The (100) face of Mg1 Pb4 S4 Se1 [Imm2] (slab thickness = 8.1 Å) was studied in mBEEF (remark: doubtful: it includes the strain energy of another functional's geometry), where its surface energy per unit area equals 0.31 J m⁻².
The (101) face of O2 Sb3 Sr6 [I4/mmm] (slab thickness = 4.9 Å) was studied in GGA-PBEsol, where its surface energy per unit area equals 0.55 J m⁻².
The (110) face of Au2 V3 [I4/mmm] (slab thickness = 4.3 Å) was studied in PET-MAD-S 1.6 (machine-learned potential), where its surface energy per unit area equals 1.72 J m⁻².
The (110) face of Mg2 S1 Te1 [I-42d] (slab thickness = 8.6 Å) was studied in GGA-PBEsol, where its surface energy per unit area equals 0.46 J m⁻².
Within Stillinger-Weber (force field), the (10-10) face of Cd3 S2 Te1 [P63mc] (slab thickness = 11.1 Å) is found to have a surface energy per unit area of 0.61 J m⁻².
The (10-10) surface of Cd3SSe2 [P63mc] (11.0 Å film) was studied in HSE, where its surface energy per unit area equals 0.30 J m⁻².
Within GGA-PBEsol, the (001) face of Ge1 O6 Ti2 [P42/mnm] (slab thickness = 8.8 Å) is found to have a surface energy per unit area of 1.77 J m⁻².
The (100) face of Fr1 Na2 S4 Sb1 [I-42m] (slab thickness = 11.0 Å) was studied in r²SCAN+rVV10, where its surface energy per unit area equals 0.34 J m⁻².
The (100) face of potassium manganese chloride [P4/mbm] (slab thickness = 10.3 Å) was studied in SCAN+rVV10 (remark: not the ground state; doubtful: it includes the strain energy of another functional's geometry), where its surface energy per unit area equals 0.30 J m⁻².
Within GGA-PBEsol, the (100) face of Hf1 O8 Ti1 Zr2 [Imm2] (slab thickness = 10.1 Å) (remark: doubtful: a label or description may not fit the structure that was computed) is found to have a surface energy per unit area of 1.04 J m⁻².
Within PET-MAD-S 1.6 (machine-learned potential), the (001) surface of Sn5As4P [I4/mmm] (14.2 Å film) is found to have a surface energy per unit area of 0.47 J m⁻².
The (100) face of Cd1 Hg3 Te5 Zn1 [Imm2] (slab thickness = 9.1 Å) was studied in r²SCAN+D3(BJ)-ATM+SOC (remark: doubtful: it includes the strain energy of another functional's geometry), where its surface energy per unit area equals 0.28 J m⁻².
Within r²SCAN+SOC, the (100) face of Ge2 Ta2 Ti1 [P4/mbm] (slab thickness = 13.4 Å) (remark: doubtful: it includes the strain energy of another functional's geometry) is found to have a surface energy per unit area of 2.51 J m⁻².
Within HSE, the (100) face of Ag1 Mn1 O2 [C2/m] (slab thickness = 10.7 Å) (remark: not the ground state) is found to have a surface energy per unit area of 0.27 J m⁻².
Within r²SCAN, the (11-20) face of Au1 Ba2 P1 [R3m] (slab thickness = 4.6 Å) is found to have a surface energy per unit area of 0.53 J m⁻².
The (101) face of ThCr2Si2-type SrRh2As2 (slab thickness = 11.4 Å) was studied in r²SCAN, where its surface energy per unit area equals 0.86 J m⁻².
Within GGA-PBEsol, the (10-11) face of Mo6 V1 [R-3m] (slab thickness = 7.5 Å) is found to have a surface energy per unit area of 3.52 J m⁻².
Within r²SCAN+rVV10, the (11-20) surface of TiPdGe [P-6m2] (4.3 Å film) (remark: doubtful: it includes the strain energy of another functional's geometry) is found to have a surface energy per unit area of 1.84 J m⁻².
Within MS0, the (110) face of Au8 Sb1 [I4/mmm] (slab thickness = 12.6 Å) (remark: doubtful: it includes the strain energy of another functional's geometry) is found to have a surface energy per unit area of 1.07 J m⁻².
Within HSE, the (110) face of Al1 Cu1 Nb1 Ni1 [F-43m] (slab thickness = 6.3 Å) (remark: doubtful: it includes the strain energy of another functional's geometry) is found to have a surface energy per unit area of 1.99 J m⁻².
The (11-20) face of Ir3 Si2 [P-3m1] (slab thickness = 6.0 Å) was studied in PET-OMat-S (machine-learned potential), where its surface energy per unit area equals 2.06 J m⁻².
The (001) face of scandium(III) selenide [Fddd] (slab thickness = 17.1 Å) was studied in N12 (remark: doubtful: it includes the strain energy of another functional's geometry), where its surface energy per unit area equals 0.34 J m⁻².
Within HSE, the (10-10) surface of Ti2Cu3Al [P63/mmc] (12.8 Å film) (remark: doubtful: it includes the strain energy of another functional's geometry) is found to have a surface energy per unit area of 1.82 J m⁻².
Within SevenNet-0 (machine-learned potential), the (100) face of C6 Mo2 Ti3 W1 [C2/m] (slab thickness = 9.2 Å) is found to have a surface energy per unit area of 2.72 J m⁻².
The (11-20) face of Cd2 Hg1 Mg1 Te4 [R3m] (slab thickness = 4.6 Å) was studied in r²SCAN+D3(BJ)-ATM (remark: doubtful: it includes the strain energy of another functional's geometry), where its surface energy per unit area equals 0.30 J m⁻².
Within PET-MAD-S 1.6 (machine-learned potential), the (110) face of Mo2 Nb1 Ta1 [P4/mmm] (slab thickness = 4.5 Å) is found to have a surface energy per unit area of 2.74 J m⁻².
Within HISS, the (11-20) face of Ag1 Cu1 F6 [R-3] (slab thickness = 13.1 Å) (remark: doubtful: it includes the strain energy of another functional's geometry) is found to have a surface energy per unit area of 0.62 J m⁻².
The (001) face of Ca1 P1 Zn1 [C2/m] (slab thickness = 18.8 Å) was studied in HSE, where its surface energy per unit area equals 0.52 J m⁻².
Within MACE-MPA-0 (machine-learned potential), the (101) surface of Sc5PtAu4 [P4/mmm] (13.2 Å film) is found to have a surface energy per unit area of 1.24 J m⁻².
The (110) surface of MgHf2Zr [P4mm] (10.9 Å film) was studied in PET-OMAD-S (machine-learned potential), where its surface energy per unit area equals 1.49 J m⁻².
The (110) face of Pd1 Ta1 Zn2 [P4/mmm] (slab thickness = 8.1 Å) was studied in optB86b-vdW (remark: doubtful: it includes the strain energy of another functional's geometry), where its surface energy per unit area equals 1.94 J m⁻².
Within HSE, the (010) face of As3 Ga1 In4 Sb2 [Cm] (slab thickness = 4.4 Å) (remark: doubtful: it includes the strain energy of another functional's geometry) is found to have a surface energy per unit area of 0.37 J m⁻².